First-principles data

## Ag2BiGaS4 (space group I-42m)
evGW0@r2SCAN results
calculated band gap: 1.40 eV

## TlCuF3 (space group Pm-3m)
r2SCAN meta-GGA results
calculated band gap: 0.00 eV

## C4H5N3O2 (space group P1), +2% uniaxial deformation along [010], cell otherwise fixed
HSE06+D3 results
calculated band gap: 3.41 eV

## CdSnO2 (space group Imma)
GW (G0W0@HSE06) results
calculated band gap: 1.57 eV

## SeO2 (space group Pmc21)
GLLB-SC results
calculated band gap: 6.01 eV

## In2Ga3AsSb4 (space group R3m)
HISS+SOC results
calculated band gap: 0.21 eV

## ZnBiAlSeTe3 (space group P1)
r2SCANh results
calculated band gap: 1.18 eV

## CoNi5O8 (space group F-43m), +2% biaxial strain parallel to (111)
GGA-PBEsol results
remark: doubtful
calculated band gap: 0.00 eV

## C23H25NO4 (space group P-1), at 2 GPa
r2SCAN+D3(BJ) results
calculated band gap: 2.00 eV

## CrAl12 (space group Im-3)
HSE12s results
calculated band gap: 0.00 eV

## ZrMnRhGe (space group F-43m)
BEEF-vdW results
remark: doubtful: the gap is so narrow that the bands may be crossed or inverted
calculated band gap: 0.12 eV

## MnGeSe4 (space group P2/m), collinear AFM, moments changing sign from one (001) plane to the next
HSE06 hybrid DFT results
calculated band gap: 0.00 eV

## HfSn4Se10 (space group P-3m1), +0.5% biaxial strain parallel to (0001)
rev-vdW-DF2 results
calculated band gap: 0.33 eV

## InAl5N6 (space group P3m1), -3% biaxial strain in the (0001) plane, other dimensions held
HSE06@PBE results
calculated band gap: 2.49 eV

## C4H4GaI3N2 (space group P-1), -1.2% biaxial strain parallel to (010)
HSE06+D3(BJ) results
calculated band gap: 3.30 eV

## ScPt7 (space group Fm-3m)
MN12-SX results
calculated band gap: 0.00 eV

## CuNbO3 (space group P21/c), +1% biaxial strain parallel to (001)
HSE06 hybrid DFT results
calculated band gap: 1.92 eV
experiment: unstrained CuNbO3 (phase not stated): band gap = 2.0 eV (approximate)

## Sr5Bi2OTe (space group P4/mmm), at 3 GPa
DD-PBE0 results
calculated band gap: 1.09 eV

## NbTa2Pt2Al4 (space group C222), at 4 GPa
HSE06 hybrid DFT results
calculated band gap: 0.00 eV

## La3MnFeSb3O14 (space group R-3m)
r2SCAN meta-GGA results
calculated band gap: 0.00 eV

## SrLaCu2Ge12 (space group I4/mmm), +1% (100) biaxial strain, out-of-plane dimension fixed
GAM results
calculated band gap: 0.00 eV

## MoSeTe (space group P3m1), lattice fixed to that of MnSeTe
HSE06 hybrid DFT results
calculated band gap: 0.00 eV

## Fe3MnNi12 (space group P4/mmm)
HISS results
calculated band gap: 0.00 eV

## 1T-PdSe2 (space group P-3m1), +2% uniaxial strain along [1-100]
HSE06 hybrid DFT results
calculated band gap: 0.00 eV
experiment: unstrained PdSe2 (Pbca): band gap = 0.4 eV (thermal gap)